First-principles data

Compound & Symmetry & Case & Theory & Remark & Result \\
\hline
RuF4* → RuF3* + F* step on ruthenium/silicon-terminated CsCl-type RuSi(110) & - & - & harmonic transition-state theory on r²SCAN+rVV10//rev-vdW-DF2 & the same calculation in rev-vdW-DF2 missed its lab check on barriers; the barrier may be too low, as DFT didn't follow the whole path; the barrier may be far too high, as the path may not begin at the reactant's lowest pose & log10 of the forward rate constant in s⁻¹ at 200 °C 9.3; log10 of the forward rate constant in s⁻¹ at 300 °C 10.0; log10 of the forward rate constant in s⁻¹ at 400 °C 10.6; log10 of the reverse rate constant in s⁻¹ at 300 °C, per site at unit coverages 2.1 \\
gaseous ZnEt2(SMe2) & - & name: (dimethyl sulfide)diethylzinc & B2GP-PLYP-D3(BJ)//ωB97X-D3(BJ) & not checked against measurements; more diffuse functions might bind the anion more; the ion is at best metastable & VDE (anion optimizes to a loose complex of fragments) 0.14 eV \\
the gas-phase reaction WOI3 → WOI2 + I & - & - & a collision-limit estimate on ωB97M-V//PBE0-D3(BJ) with Lindemann falloff & not checked against measurements & log10 of the upper limit to the rate constant in s⁻¹ at 300 °C in 100 Pa of N2 -5.1 \\
hydroxylated α-Al2O3(0001), with 15.3 bridging OH per nm² & - & surface O atom (bonded to 2 Al, and to Ga of the adsorbate; accepting an H bond from O; level with the adsorbate-free surface's top heavy atom) beside the adsorbed product of the step O-H* + GaMe3 → O-GaMe2* + CH4, coverage 0.73 per nm² & PBEsol ΔSCF on r²SCAN+rVV10 geometries & its lab check passed, but had no case like this; the product may have lower forms & O 1s binding energy (referenced to the vacuum level of the adsorbate-free surface, calibrated to one measured line) 534.07 eV; O 1s binding energy shift relative to the substrate peak -0.27 eV \\
β-Si3N4(0001) (NH2: 6.0 nm⁻², NH: 6.0 nm⁻²) & - & band of the antisymmetric N-H stretch of weakly hydrogen-bonded NH2 bonded to Si (5 modes per cell) at the reacting site before the step N-H* + Hf(NEtMe)4 → N-Hf(NEtMe)3* + HNEtMe, cell covering 1.5 square nanometres & rev-vdW-DF2 & such values missed their lab check in r2SCAN+rVV10 & mean harmonic wavenumber weighted by IR intensity 3491 1/cm \\
H-transfer step from adsorbed CH2CCHC to the Ru(0001) surface, CH2CCHC* → CHCCHC* + H* & - & - & r²SCAN+rVV10//rev-vdW-DF2 & not checked against measurements & reaction energy for separately adsorbed reactants and products -0.35 eV \\
amorphous HfO2 with 6.7 OH per nm² & - & reaction O-H* + Hf(MeCp)2Me2 → O-Hf(MeCp)Me2* + MeCpH (Hf(MeCp)2Me2 = dimethylbis(methylcyclopentadienyl)hafnium) at a full inhibitor layer of acetic acid (bound by AcOH + OH* → C2H3O2* + H2O; 6.7 per nm²), less one molecule per cell,, 1.19 nm² cell, gas at 10 Pa & transition-state theory on ωB97M-V//r²SCAN+rVV10 & not checked against measurements; a higher saddle may lie on the way; a surface atom is drawn up, over an unknown barrier; from a constrained structure, not a true saddle; one patch of a glass that a learned potential made; the true top may be higher; with estimated vibrations & log k (base 10, k in s⁻¹) for the surface reaction from the adsorbed state at 250 °C -11.3 \\
wurtzite AlN & P63mc & Mg on Al's site, charge 0, spin 1/2, about C3v symmetry, nucleus: Al with 4 N at 1.89 to 1.90 Å, 4.24 Å from the atom with the most spin, mean of 6 alike & hybrid DFT (HSE06) & the isotropic part lacks core polarization & a_iso(²⁷Al) -1.16 MHz; ²⁷Al anisotropic hyperfine constant b (A∥ = a + 2b) 0.51 MHz \\
4H-carborundum & - & Al_{Si}-C_{i}, 4H polytype, charge -1, Cs symmetry, atom: the defect's C, with 1 C, 2 Si and 1 Al as neighbours & DFT (r2SCAN) & - & highest single-atom vibrational wavenumber with all other atoms frozen 1205 1/cm; ν̃_E (intermediate-stiffness axis, all other atoms fixed) 694 1/cm; ν̃_E (softest axis, all other atoms fixed) 536 1/cm \\
InGaZnO4 (amorphous, low density, 4.75 g/cm³) & - & In atom (bonded to 5 O; 3.89 Å from the defect) at interstitial H (charge -1; as H on metal; nearest metals Ga at 1.6 Å, Zn at 2.1 Å, Ga at 3.2 Å, Zn at 3.4 Å and In at 3.7 Å) & LAK on r²SCAN geometries & such values missed their lab check, which had only other elements; a learned potential made the glass; usually not the lowest form at this charge & ¹¹⁵In quadrupolar coupling constant C_Q 284 MHz \\
dissociative attachment process e + SeO(OH) → O⁻ + Se(OH) in the gas phase & - & - & PBE0-D3(BJ)//ωB97X-D3(BJ) & not checked against measurements & thermochemical threshold Eth(0 K) 2.74 eV \\
interstitial H in a stack of amorphous HfO2 and amorphous SiO2 between TiN(001) electrodes with 1.7 more O per nm² & - & 2.3 Å from the electrode's outer plane at interface 2 (with the amorphous SiO2), 8.6×10¹³ per cm² & DFT (PBEsol) & one site in one model; its own relaxation would lower it; not checked against measurements & defect formation energy at the electrode Fermi level, referenced to H2 molecules -0.26 eV \\
the gas-phase dissociative ionization e⁻ + CH2=CMeCOOMe → CH3OC(O)CCH2 + CH3⁺ + 2 e⁻ & - & parent molecule: methyl methacrylate & r²SCAN-D4//ωB97X-D3(BJ) & - & thermochemical threshold Eth(0 K) 14.11 eV \\
initially bare rutile TiO2(110), after adsorbing 3.5 HF per nm² & - & removal of one surface atom as H2O(g), 1.15 nm² cell & HSE06//r²SCAN+rVV10 & not checked against measurements; a rebuilt layer, which a real surface needn't reach; an upper bound; sensitive to the slab's thickness & removal energy at the easiest site found, with any ligands taken from the surface 0.91 eV \\
tetragonal (P42/nmc) ZrO2 doped with V on 12.5% of the cation sites and charge-compensating vacancies on 3.12% of the cation sites & - & zero stress, one Zr27V4O64 special quasirandom structure (SQS) & DFT (r2SCAN) & not checked against measurements; the tetragonal cell is distorted, and is tetragonal only on average & shortest pseudocubic lattice parameter 5.078 Å; intermediate pseudocubic lattice constant 5.081 Å; longest pseudocubic lattice parameter 5.281 Å \\
α-cristobalite SiO2(101) slab with 4.9 single Si–OH groups per square nanometer of surface & - & reaction O-H* + SiH3(NMe2) → O-SiH3* + HNMe2 (first ligand exchange), calculated in a cell of 1.63 square nanometers & transition-state theory on HSE06-D3(BJ)//r²SCAN+rVV10 with a ωB97M-V cluster correction & r2SCAN+rVV10 missed its lab check on barriers & log10 k for the surface reaction of the adsorbed reactant (k in s⁻¹, 300 °C) 8.0; log10 k for the surface reaction of the adsorbed reactant (k in s⁻¹, 400 °C) 8.5 \\